compound	functional	remark	result
CdS/CdSe heterostructure, strained to CdS₀.₅Se₀.₅ (001)	HSE06 with spin–orbit coupling	-	E_c(second layer) - E_c(first layer) -0.137 eV; E_v(first layer) - E_v(second layer) -0.510 eV; calculated band gap E_g of the first layer 2.00 eV; calculated band gap E_g of the second layer 1.35 eV
Ga₀.₈₇₅In₀.₁₂₅As/Al₀.₀₆₂₅Ga₀.₉₃₇₅As₀.₄₃₇₅P₀.₅₆₂₅ heterostructure, strained to GaAs (001)	HSE06 with spin–orbit coupling	-	E_c(second layer) - E_c(first layer) 0.383 eV; E_v(first layer) - E_v(second layer) 0.255 eV; calculated band gap E_g of the first layer 1.09 eV; calculated band gap E_g of the second layer 1.73 eV
In0.4375Ga0.5625Sb/In0.125Al0.375Ga0.5Sb on In0.25Al0.75Sb(001)	HSE06 with spin–orbit coupling	-	E_c(second layer) - E_c(first layer) 0.422 eV; E_v(first layer) - E_v(second layer) 0.146 eV; calculated band gap E_g of the first layer 0.256 eV; calculated band gap E_g of the second layer 0.824 eV
InAs/AlAs on In0.75Al0.25As0.4375P0.5625(110)	HSE06 with spin–orbit coupling	-	E_c(second layer) - E_c(first layer) 0.838 eV; E_v(first layer) - E_v(second layer) 0.610 eV; calculated band gap E_g of the first layer 0.372 eV; calculated band gap E_g of the second layer 1.82 eV
Ag₀.₅K₀.₅TaO₃/CaTiO₃ heterostructure, strained to SrTiO₃ (001)	a dielectric-dependent hybrid with spin–orbit coupling	this method failed a lab check: barrier for electrons	E_c(second layer) - E_c(first layer) 0.0593 eV
Cd₀.₆₂₅Zn₀.₃₇₅Se/Cd₀.₅₆₂₅Mg₀.₄₃₇₅S₀.₁₈₇₅Se₀.₈₁₂₅ heterostructure, strained to Zn₀.₆₂₅Cd₀.₃₇₅Se (001)	HSE06 with spin–orbit coupling	-	E_c(second layer) - E_c(first layer) 0.276 eV; E_v(first layer) - E_v(second layer) 0.404 eV; calculated band gap E_g of the first layer 1.60 eV; calculated band gap E_g of the second layer 2.28 eV
Al₀.₈₁₂₅In₀.₁₈₇₅N/Ga₀.₅Al₀.₅N heterostructure, strained to GaN (0001)	HSE06 with spin–orbit coupling	-	E_c(second layer) - E_c(first layer) 0.278 eV; calculated band gap E_g of the second layer 4.12 eV
In0.125Ga0.875As/Al0.875Ga0.125As on GaAs(001)	HSE06 with spin–orbit coupling	-	E_c(second layer) - E_c(first layer) 0.314 eV; E_v(first layer) - E_v(second layer) 0.562 eV; calculated band gap E_g of the first layer 1.09 eV; calculated band gap E_g of the second layer 1.96 eV
MgTe0.6875S0.3125/Zn0.3125Mg0.6875Se0.3125Te0.6875 heterostructure, strained to MgTe0.6875S0.3125 (001)	HSE06 with spin–orbit coupling	-	E_c(second layer) - E_c(first layer) -0.0873 eV; E_v(first layer) - E_v(second layer) -0.222 eV; calculated band gap E_g of the first layer 2.74 eV; calculated band gap E_g of the second layer 2.43 eV
Ga0.375Al0.625As/Al0.75In0.25P heterostructure, strained to Al0.75In0.25P (001)	HSE06 with spin–orbit coupling	-	E_c(second layer) - E_c(first layer) -0.266 eV; E_v(first layer) - E_v(second layer) 0.640 eV; calculated band gap E_g of the first layer 1.82 eV; calculated band gap E_g of the second layer 2.20 eV
CdSe/Zn₀.₁₈₇₅Cd₀.₆₂₅Mg₀.₁₈₇₅Se heterostructure, strained to Zn₀.₁₂₅Cd₀.₈₇₅Se (001)	HSE06 with spin–orbit coupling	-	E_c(second layer) - E_c(first layer) 0.299 eV; E_v(first layer) - E_v(second layer) 0.143 eV; calculated band gap E_g of the first layer 1.37 eV; calculated band gap E_g of the second layer 1.82 eV
Hg₀.₆₂₅Zn₀.₃₁₂₅Mg₀.₀₆₂₅Te/CdTe heterostructure, strained to CdSe₀.₁₂₅Te₀.₈₇₅ (001)	HSE06 with spin–orbit coupling	-	E_c(second layer) - E_c(first layer) 0.577 eV; E_v(first layer) - E_v(second layer) 0.300 eV; calculated band gap E_g of the first layer 0.385 eV; calculated band gap E_g of the second layer 1.26 eV